DFT results

crystal  symmetry  functional  electronic heat capacity coefficient γ_el [mJ/(mol K²)]
Al₃ZnSr  No. 107  PBEsol with the coupling to phonons  3.90